First-principles data

compound & symmetry & system & theory & remark & result \\
\hline
Cd3Ga2Te2O12 & I41/acd & - & HSE06 & - & calculated lowest direct bandgap 2.92 eV \\
CeAl$_2$N$_3$ & Cmc2$_1$ & - & r2SCANh & - & volume 13 Å3/atom \\
ordered Ge$_{0.1}$Si$_{0.9}$ & I$\bar{4}$ & - & the study of doping limits (r2SCAN, against HSE06's band edges) & - & p-type Fermi-level pinning energy above the valence-band maximum -1.41 eV; CBM energy minus n-type Fermi-level pinning energy -1.27 eV \\
NiIrPt & P$\bar{3}$m1 & - & LDA & - & modulus of rigidity 133 GPa; E 350 GPa \\
niobium monotelluride & P$\bar{6}$m2 & - & r2SCAN+rVV10 & - & theoretical density 8.54 g/cc; cohesive energy (E$_{coh}$) 4.87 eV/atom; electronic DOS g(E$_F$) 0.652 per eV per atom \\
Li$_4$BaAs$_2$ & R$\bar{3}$m & temperature: 300, doping: 20 & r2SCAN with spin-orbit coupling & - & inertial (conductivity) effective mass at room temperature with 10²⁰ electrons/cm³ 0.46 mₑ; power factor S²σ at optimal electron doping at room temperature for a relaxation time of 10 fs 10.5 μW/(cm K²); peak thermoelectric power factor (PF) for electrons along the most favorable axis at room temperature with a constant relaxation time of 10 fs 11.9 μW/(cm K²); p-type conductivity mass at room temperature and a doping level of 10²⁰ cm⁻³ 0.76 mₑ; (S²σ)_max for hole doping (CRTA, τ = 10 fs, T = 300 K) 5.4 μW/(cm K²); doping-optimized p-type power factor along the most favorable axis at room temperature for a 10 fs scattering time 6.3 μW/(cm K²) \\
Mn$_3$Co$_2$Si$_3$ & P6$_3$/mcm & - & r2SCAN & - & formation energy per atom -0.4 eV/atom \\
CuSc$_7$S$_6$(3$\bar{2}$$\bar{1}$2) & R$\bar{3}$ & - & r2SCAN & on (3−2−12), with the saddle 0.09 eV below the gas & r2SCAN NH$_3$(g) dissociative chemisorption barrier 0.00 eV \\